K on Ta's site in amorphous TaN, mean over sites; r2SCAN (remark: not checked against measurements; a learned potential made the glass; other atoms move most in some hops; some hops don't start from their lowest state; some hops differ from the host atom's; only 1 site gave a value; sites were chosen for an easy hop of the host's atom); vacancy-hop activation energy relative to Ta self-diffusion (migration barrier difference minus binding energy) -2.00 eV
Cu substituting for Ta in amorphous Ru50Ta50, mean of the per-site values; r2SCAN (remark: this method missed its lab check; a learned potential made the glass; only 2 sites gave a value; sites were chosen for an easy hop of the host's atom); vacancy-hop activation energy relative to Ta self-diffusion (migration barrier difference minus binding energy) -0.30 eV